Q: What does ωB97M-V//ωB97X-V give for gaseous W(HCOO)Br4?
A: The ground-state spin multiplicity is 2.

Q: What does r²SCAN on r²SCAN+rVV10 geometries give for a surface O atom (bonded to 5 La; 3.3 Å below the adsorbate-free surface's top heavy atom) beside reacted HCOOH (split into CHO2 (on La) and H (on O)) on (0001) face of hexagonal-phase La2O3 after hydroxylation, with OH at an areal density of 10.0 nm⁻² (adsorbed at an areal density of 0.83/nm²) (remark: one of several forms of this termination; the surface is metastable, as it has a lower form; other products may be lower)?
A: The O Bader charge (ground state) is -1.41 e.

Task: estimate the optB88-vdW on rev-vdW-DF2 geometries result for an ordered monolayer of the phosphonic acid C4H11O3P (R-PO(OH)2 → RPO3H* + ½ H2, R = butyl) on bare WC(0001), ending in W (3.9 molecules per nm², 2 per cell) (remark: this kind of calculation missed its lab check; such changes were mostly too negative; noisy by about 0.05 eV).
Answer: Φ_coated − Φ_uncoated -2.74 eV

Q: What does r²SCAN on r²SCAN+rVV10 geometries give for one Ne atom in Al2SiO5 glass (at one cell's bottleneck, in a ring of 2 Al, 3 Si and 5 O atoms, centred 1.62 Å from the nearest atom of the undisturbed glass, closest contact Ne to O 2.20 Å) (remark: not checked against measurements; a learned potential made the glass)?
A: The percolation barrier for permeation through the glass, measured from the free gas is 1.77 eV and the E_TS − E_min for diffusion (TS: highest point of the easiest path through the glass, min: lowest-energy site) is 1.62 eV.

Q: What does PBEsol ΔSCF on r²SCAN geometries give for Ag on Zn's site next to Sn on Zn's site in wurtzite ZnO (P63mc) (charge +1, atom: Ag with 4 O at 2.19 to 2.53 Å, part of the defect) (remark: such values missed their lab check, which had only other elements)?
A: The Ag 3d binding energy minus that of silver substituting for zinc in charge state -1 is 0.99 eV.

Q: What does HSE give for missing O atom with N added, near the boundary of amorphous HfO2 on amorphous In3GaZn2O8 (distance from interface 1 into the amorphous In3GaZn2O8: 6.4 Å) (remark: one site in one model; shallow levels aren't counted; the defect moves or rebonds away from this site; includes a wider rearrangement of the stack; a more oxidized form may be more stable; its depth differs with its charge)?
A: The equilibrium charge state for E_F = E_VBM of a-In3GaZn2O8 is 5 e.

Task: estimate the RPBE ΔSCF on r²SCAN+rVV10 geometries result for a C atom (in C3H8N; bonded to 2 H, N and C) of reacted Ti(NEtMe)4 (split into C9H24N3Ti (on Si and Ti) and C3H8N (on Ti)) on pristine C54 TiSi2(001) (adsorbed at an areal density of 0.64/nm²) (remark: its lab check passed, but had no case like this; the thin slab distorts; the surface is metastable, as it has a lower form; other products may be lower).
Answer: C 1s binding energy (referenced to the Fermi level, calibrated to one measured line) 285.47 eV

Task: estimate the r²SCAN on r²SCAN+rVV10 geometries result for a Sb atom (in C8H24GeO2SbSi2; bonded to Ge and 2 Si) of the adsorbed product of the step O-Ge(OMe)3* + Sb(SiMe3)3 → O-Ge(OMe)2(Sb(SiMe3)2)* + SiMe3(OMe) (earlier: Ge(OMe)4 binds at O-H and loses OMe as MeOH) on α-cristobalite SiO2(101) with 4.9 single silanols per nm² (coverage 0.61 per nm²) (remark: the product may have lower forms; less sure, as electrons probably drifted into a level that the hole pulls down).
Answer: q_Bader(Sb) with the core hole (hole charge included) -0.45 e and adsorbate's uptake of Bader electrons in response to core ionisation (overstates the charge transfer) 0.11

Task: estimate the G0W0@ωB97X-D3(BJ)//ωB97X-D3(BJ) result for gaseous GeEt3Cl (name: chlorotriethylgermane) (remark: not checked against measurements).
Answer: ionization energy of occupied level 11, counted from the highest, degenerate levels grouped 20.3 eV, ionization energy of occupied level 12, counted from the highest, degenerate levels grouped 20.8 eV, ionization energy of occupied level 13, counted from the highest, degenerate levels grouped 24.0 eV, ionization energy of occupied level 14, counted from the highest, degenerate levels grouped 24.1 eV and ionization energy of occupied level 15, counted from the highest, degenerate levels grouped 24.5 eV

Task: estimate the HSE result for the complex formed by an In-site vacancy and the H interstitial in monoclinic indium gallium zinc oxide (InGaZnO4) (P2/m, monoclinic) (cation-ordered structure, In site coordinated by 6 O, average distance 2.19 Å, total magnetic moment 1 μB for q = -1 and 0 μB for q = -2) (remark: such energies were too low in their lab check).
Answer: vertical photoluminescence energy for electron capture at charge -1 0.54 eV and vertical valence-band-to-defect transition energy, initial charge -1 2.48 eV

Q: What does HSE give for Al-site La in cubic ordered In0.25Al0.75As (P-43m, cubic) (chemically ordered alloy)?
A: The d_NN(La–As) at q = 0 is 2.85 Å and the La dopant offset from the lattice site at q = 0 is 0.08 Å.

Task: estimate the r²SCAN+rVV10 result for an initially bare Y2O3(111) slab in the bixbyite structure with 6.2 O/nm² removed and 2 Br added in place of each (cell area 1.94 nm²) (remark: a rebuilt layer, which a real surface needn't reach).
Answer: N_broken (back bonds, per cell) 5

Q: What does r²SCAN on r²SCAN+rVV10 geometries give for Sc-for-Zn substitution at the (21-30) 180° domain wall of wurtzite-structure ZnO (kinked IDB*, kink spacing 2½ cells, migrating by kink motion, charge state +1, one defect per 89 Å² of wall) (remark: not checked against measurements; uncorrected for its images' field, which can attract the wall)?
A: The barrier to the wall stepping through the defect in the more favourable direction is 0.205 eV, the domain-wall step barrier through the defect, harder direction is 0.206 eV, the largest overall uphill energy for the domain wall to get past the defect, easier of the two directions is 0.547 eV and the overall barrier to wall passage through the defect, higher-barrier direction is 0.547 eV.

Task: estimate the HSE result for a Si dangling bond (backed by three N) with added H near the interface of Si3N4 on the polar faces of Al0.25Ga0.75N (1.0 Å into the amorphous Si3N4 from interface 2, the N face, (000-1), of Al0.25Ga0.75N against Si3N4) (remark: one site in one model; a lower structure may be missing; not checked against measurements).
Answer: passivation reaction energy E_r (products minus reactants) using H2 molecules as the reference, with the Fermi level halfway between the Al0.25Ga0.75N band edges -0.30 eV

Task: estimate the r²SCAN+rVV10 result for a shorted capacitor of wurtzite Al0.67Sc0.33N (0001) between W(110) electrodes (10 cation planes thick, ordered alloy with zigzag chains of the rarer cation, bcc W strained to fit the film, abrupt single-domain model, planes counted from the interface that the polarization points away from) (remark: not checked against measurements).
Answer: average Bader charge of the cations in cation plane 7 2.23 e, average Bader charge of the cations in cation plane 8 2.22 e, average Bader charge of the cations in cation plane 9 2.22 e and average Bader charge of the cations in cation plane 10 2.08 e

Q: What does HSE06 on r²SCAN geometries give for a Zn atom (bonded to 4 O at 1.92 to 2.04 Å) (the higher in coupling of 2 such) in amorphous In-Zn-O with In:Zn = 1:3 (undefected host, quenched structure no. 7) (remark: such values missed their lab check; a learned potential made the glass)?
A: The C_Q(⁶⁷Zn) is -19.3 MHz.